Formula  Case  Method  Remark  Result
In-Ga-Zn oxide (amorphous, 4:1:1 metal atomic ratio)  In atom (bonded to 5 O; to 6 O without the defect; 3.63 Å from the defect) at an O vacancy holding one H (charge +1; as H on metal; the missing O was bonded to 3 In; nearest metals In at 2.1 Å, In at 2.2 Å, In at 2.2 Å, In at 3.0 Å and In at 3.5 Å)  r2SCAN  such values missed their lab check, which had only other elements; a learned potential made the glass; the sign means little, as η is near 1  ¹¹⁵In C_Q -222 MHz; EFG tensor asymmetry 0.90
non-crystalline In-Zn oxide of metal composition In:Zn = 2:1  In atom (bonded to 6 O at 2.10 to 2.50 Å), defect-free, melt-quenched sample 5  HSE06 on r2SCAN geometries  such values missed their lab check, which had only other elements; a learned potential made the glass  ¹¹⁵In C_Q -236 MHz
non-crystalline In-Zn oxide of metal composition In:Zn = 1:2  In atom (bonded to 5 O; to 6 O without the defect; 2.46 Å from the defect) at an O vacancy (charge +2; the missing O was bonded to 2 In and 2 Zn; nearest metals Zn at 1.9 Å, In at 1.9 Å, Zn at 2.0 Å, In at 2.5 Å and Zn at 3.0 Å)  r2SCAN  such values missed their lab check, which had only other elements; a learned potential made the glass  ¹¹⁵In C_Q -194 MHz; EFG tensor asymmetry 0.29
amorphous In-Ga-Zn oxide (In:Ga:Zn = 10:1:1)  In atom (bonded to 5 O; 3.95 Å from the defect) (the higher in coupling of 2 such) at an O vacancy (charge +2; the missing O was bonded to 4 In; nearest metals In at 2.1 Å, In at 2.4 Å, In at 2.4 Å, In at 2.7 Å and In at 3.6 Å)  LAK on r2SCAN geometries  such values missed their lab check, which had only other elements; a learned potential made the glass  ¹¹⁵In C_Q 189 MHz
non-crystalline In-Ga oxide of metal composition In:Ga = 2:1  In atom (bonded to 5 O; 3.47 Å from the defect) at interstitial H (charge -1; as H on metal; nearest metals Ga at 1.6 Å, In at 2.3 Å, In at 2.9 Å, In at 3.5 Å and In at 3.6 Å)  LAK on r2SCAN geometries  such values missed their lab check, which had only other elements; a learned potential made the glass; usually not the lowest form at this charge; includes a lasting rearrangement of the glass  ¹¹⁵In C_Q 190 MHz